Computed values

When the TaV2N (001) surface [#12] (8.4 Å slab) is calculated with PBEsol (remark: doubtful), the largest local magnetic moment (spin contribution) is 0.975 μB. We ran r2SCAN on a Ga-on-Pt substitution (site 1 of 2) in Pt2Al [#62] (1 of 16 replaced) and found that its energy of substitution is 0.29 eV. When BiVO4 [#60] is calculated with r2SCAN, the effective mass of electrons is 2.06 m_e. When the V3Ru5 (100) surface [#55] (13.0 Å slab) is calculated with HSE12s, the work function is 4.10 eV. We ran HSE06 on the V2TiO5 (001) surface [#63] (14.6 Å slab) and found that its electron affinity is 2.95 eV. When Zr8CuNiGa2 [#89] is calculated with HSE12s, the volume per atom is 19.7 Å³ per atom. We ran BEEF-vdW on the Sc2ZrIn (100) surface [#139] (6.6 Å slab) and found that its calculated energy gap is 0.00 eV. We ran r2SCAN+SOC on the BaSr2Zn4 (100) surface [#71] (4.4 Å slab) (remark: doubtful: it includes the strain energy of another functional's geometry) and found that its surface energy γ is 0.57 J m⁻². We ran PET-MAD-S 1.6 (machine-learned potential) on an Y-on-Ca substitution in Ca2Pd3Al4Ge [#115] (1 of 8 replaced) and found that its energy of substitution is -0.53 eV. When Cd2SnO4 [Pbam] is calculated with HSE06, the calculated widest DOS gap near the Fermi level EF is 2.052 eV and the calculated E_LUMO − E_HOMO is 2.052 eV. When the CdHg2SSe2 (100) surface [#36] (12.8 Å slab) is calculated with HSE06, the average nearest-neighbor distance ⟨dNN⟩ is 2.578 angstrom, the slab thickness d between the centres of the outermost atoms is 11.01 angstrom and the shortest interatomic distance is 2.556 angstrom. When the (100) surface of W3Mo [I4/mmm] (6.7 Å film) is calculated with HSE12s (remark: doubtful), the DOS within ~0.2 eV of EF is 0.583 states/eV per atom. We ran HSE06 on a neutral Ti-on-vanadium antisite defect in TiVAl2 [#139] (calculated in a cell of 36 atoms) and found that its DOS within ~0.4 eV of EF is 0.453 states/eV per atom. We ran SevenNet-l3i5 (machine-learned potential) on IrPTe [#31] (remark: without LO-TO splitting) and found that its highest Γ-point phonon frequency is 362 1/cm. We ran r2SCAN on a W-on-vanadium substitution in ScAgV2O7 [#5] (1 of 6 replaced) and found that its net spin magnetic moment per cell is 1 μB and its largest local magnetic moment (spin contribution) is 0.657 μB. We ran GAM on a Pt-on-Cu substitution in Cu2HgGeSSe3 [#8] (1 of 8 replaced) (remark: doubtful: it includes the strain energy of another functional's geometry) and found that its energy of substitution is 1.10 eV. When the Ti4NiAl7 (001) surface [#71] (18.0 Å slab) is calculated with HSEsol, the DOS within ~0.2 eV of EF is 0.394 states/eV per atom. When a Sn-on-Bi substitution in Ba2In2Bi2P [#12] (1 of 8 replaced) is calculated with PET-OMat-S (machine-learned potential), the energy of substitution is 0.13 eV. When Hf5ZrS2Se10 [P1] is calculated with evGW0@r2SCAN, the calculated energy gap is 1.29 eV. When a neutral La self-interstitial in La2Pt3AuSi4 [#115] (relative to the pure elements, supercell of 30 atoms) is calculated with r2SCAN, the defect formation enthalpy ΔHf is 4.78 eV. We ran r2SCAN on a neutral O interstitial in Sc2S3 [C2/c] (30-atom cell, Sc-rich) and found that its defect formation enthalpy ΔHf is -0.87 eV. We ran HSE06 on MgHf4Zn5 [#123] and found that its calculated energy gap is 0.00 eV. When a neutral Cu vacancy (site 1 of 5) in NiCu5 [#38] (calculated in a cell of 36 atoms) is calculated with r2SCAN+rVV10, the DOS within ~0.4 eV of EF is 0.518 states/eV per atom. We ran HSE06 on FrK2Ag3Bi2 [R-3m] and found that its E_form is -0.33 eV atom⁻¹.